WO3 (P4/nmm) by PBEsol (remark: doubtful) → mean nearest-neighbour (NN) spacing 1.837 angstrom, shortest W–X distance (X in the first shell) 1.772 angstrom, maximum first-shell bond length around tungsten 2.142 angstrom
ReTe2 (Pa-3) by rVV10 → mean atomic volume 24.4 Å^3/atom
Sn3CGe2 (P3m1) by PET-OMat-S (machine-learned potential) (remark: without LO-TO splitting) → ω_max(Γ) 494 cm-1
Pb2ZrTiO6 (I4/m), +1% biaxial strain in the (110) plane by PBEsol (remark: doubtful) → electron effective mass 0.83 m_e
4H-silicon carbide, biaxial ε_∥ = +2.25%, (0001) plane by non-SCC DFTB (tight binding) → total energy per atom referenced to zero strain 15.38 meV/atom, average in-plane normal stress (+ tensile, − compressive) 9.323 GPa
BiMnO2S (P4mm) by AM05 → magnetic moment per atom 0.80 μ_B/atom
PdPt4 (C2/m), biaxial ε_∥ = -0.5%, (001) plane by PBEsol → unit-cell edge length a 9.124 angstrom, cell parameter along the b axis 2.750 angstrom, length of lattice vector c 6.784 angstrom, density 19.81 g/cm³, mean nearest-neighbour (NN) spacing 2.741 angstrom, shortest Pt–X distance (X in the first shell) 2.741 angstrom
Pt2Pd2GeSi3 (Pm) by r2SCAN → mean atomic volume 15.3 Å^3/atom
AlGaLi2O4 (Pc), biaxial ε_∥ = +3%, (001) plane by HSE06@PBE → calculated E_g (direct) 5.670 eV
GeSnS4 (I-4) by MACE-MPA-0 (machine-learned potential) → K_0 18 GPa
NiRuSi4 (R-3m), external pressure of 2.5 GPa by PBEsol → N(E) within ~0.2 eV of E_F 0.345 states/eV per atom
vanadium(III) oxybromide, atomically thin sheet, in-plane ε_xx = ε_yy = +1.5% by PBEsol → magnetic moment per atom 0.67 μ_B/atom
NiPdGeSi (Pmn2_1) by WC → calculated bandgap energy 0.00 eV
TiZrSe4, atomically thin sheet by r2SCAN → calculated bandgap energy 0.00 eV
WCuPb2O6 (I4/m) by PBEsol → N(E) within ~0.2 eV of E_F 0.293 states/eV per atom
TiSTe (P6_3mc) by LDA (remark: doubtful) → N(E) within ~0.2 eV of E_F 0.613 states/eV per atom
KCuTeN2 (P-4m2) by HSE03 → calculated bandgap energy 0.00 eV
B2 AlPt by MEAM (force field) → K_0 242 GPa
GaInS2 (I222) by MACE-MPA-0 (machine-learned potential) (remark: without LO-TO splitting) → ω_max(Γ) 340 cm-1
BiCuSr2O6 (Fm-3m) by PBEsol → density 6.956 g/cm³, mean nearest-neighbour (NN) spacing 2.129 angstrom, unit-cell edge length a 8.038 angstrom, mean Bi-site bond distance (CN = 6) 2.087 angstrom
Re2AuNaO8 (I-4) by LDA+U (remark: doubtful) → hole conductivity effective mass (directional harmonic mean) 2.940 m_e
SnCdLi2 (P-6m2) by PBEsol → N(E) within ~0.2 eV of E_F 0.460 states/eV per atom, mean Fermi speed 8.835 10⁵ m/s
BeHgCdTe3 (P3m1), +1.5% axial strain in the [1-100] direction by PBE → hole conductivity effective mass (directional harmonic mean) 0.122 m_e, total energy per atom referenced to zero strain 0.839 meV/atom, uniaxial normal stress (compression negative) 0.596 GPa
GeSc2Se2Te2 (I-4m2) by PET-OMAD-S (machine-learned potential) → mean atomic volume 25.6 Å^3/atom
In4AlP5 (Imm2) by rVV10 (remark: doubtful: it includes the strain energy of another functional's geometry) → E_f -0.29 eV atom⁻¹
CdZn3SSe3 (R3m), -1% uniaxial strain along [1-100] by LDA → hole conductivity effective mass (directional harmonic mean) 0.246 m_e, total energy per atom referenced to zero strain 0.566 meV/atom, uniaxial normal stress (compression negative) -0.728 GPa
BaSb2 (P2_1/m), biaxial ε_∥ = -1.5%, (001) plane by LDA → N(E) within ~0.2 eV of E_F 0.217 states/eV per atom, total energy per atom referenced to zero strain 3.071 meV/atom, average in-plane normal stress (+ tensile, − compressive) -0.925 GPa
β-tin nitride (P6_3/m) by PBEsol (remark: doubtful: the gap is so narrow that the bands may be crossed or inverted) → calculated E_g (direct) 0.107 eV [measured: Sn3N4 (γ, spinel, Fd-3m): band gap = 1.6 eV (direct, approximate)]
Sc2Y3BN6 (P2/m) by PET-OMat-S (machine-learned potential) → lowest zone-centre optic mode frequency (negative when imaginary) -699.0 cm-1
Li6ZnCl8 (Fm-3m) by PBEsol → calculated bandgap energy 4.41 eV
BiCoTe (P2/m), +2.4% axial strain in the [100] direction by PBE → mean atomic volume 22.9 Å^3/atom
In2Hf2O7 (C2/m) by PBE → lowest zone-centre optic mode frequency (negative when imaginary) 44.18 cm-1